Calculated properties

When As₂CoHfY (space group P6₃mc) is calculated with PET-OMat-S+D3(BJ) (machine-learned potential), the bulk modulus is 123 GPa.
When Mg₅Zr₄ (space group I4/mmm) is calculated with SevenNet-l3i5 (machine-learned potential), the bulk modulus is 56 GPa.
When AsCaFRu (space group P4/nmm) is calculated with PET-MAD-S 1.6 (machine-learned potential), the bulk modulus is 85 GPa.
When As₂Ga₃N (space group Cmc2₁) is calculated with r²SCAN, the bulk modulus is 100 GPa.
We ran GGA-PBEsol on Mg4Ag3Sn (space group R-3m) and found that its bulk modulus is 64 GPa.
We ran r²SCAN on Ag₄Ga₃InZn₄ (space group P3m1) and found that its bulk modulus is 80 GPa.
We ran GGA-PBEsol on Fe7Ga3 (space group C2/m) and found that its bulk modulus is 183 GPa.
When CoNi3Al3 (space group Imm2) is calculated with MACE-MPA-0 (machine-learned potential), the bulk modulus is 153 GPa.
We ran SevenNet-0 (machine-learned potential) on Cu5Sb (space group C2/m) and found that its bulk modulus is 124 GPa.
We ran EAM (force field) on Fe₄Ni₅Pd₄ (space group I4/m) and found that its bulk modulus is 150 GPa.
When VNi2Ga (space group P4/mmm) is calculated with PET-OMat-S (machine-learned potential), the bulk modulus is 174 GPa.
We ran MEAM (force field) on CoCu2 (space group P2/m) and found that its bulk modulus is 165 GPa.
We ran GGA-PBEsol on BaMgZn₂ (space group R3̄m) and found that its bulk modulus is 33 GPa.
We ran EAM (force field) on Ni₂Ti₁₃ (space group P1̄) and found that its bulk modulus is 113 GPa.
When PdSnZr (space group Pnma) is calculated with MACE-MPA-0 (machine-learned potential) (remark: doubtful: it relaxed to a cell whose proportions differ from the given one's by over 8%), the bulk modulus is 133 GPa.
We ran MACE-MPA-0 (machine-learned potential) on Cu₃NiSi₂Sr₂ (space group P3m1) and found that its bulk modulus is 62 GPa.
We ran MACE-MPA-0 (machine-learned potential) on C₂SnTi₆Tl (space group Fm3̄m) and found that its bulk modulus is 132 GPa.
When Sr4PbS5 (space group I4/mmm) is calculated with GGA-PBEsol, the bulk modulus is 55 GPa.
We ran r²SCAN on V8CrW3 (space group C2/m) and found that its bulk modulus is 229 GPa.
We ran PET-OMat-S (machine-learned potential) on CoNi₅Pd₂ (space group Immm) and found that its bulk modulus is 184 GPa.
We ran PET-OMat-S (machine-learned potential) on CaCoNiGe2 (space group I-4m2) and found that its bulk modulus is 86 GPa.
We ran EAM (force field) on Fe4CoAl2 (space group R-3m) and found that its bulk modulus is 137 GPa.
When I₆K₂RbTl₃ (space group C2/m) is calculated with r²SCAN, the bulk modulus is 14 GPa.
When LaRhSn₃ (space group I4mm) is calculated with GGA-PBEsol, the bulk modulus is 85 GPa.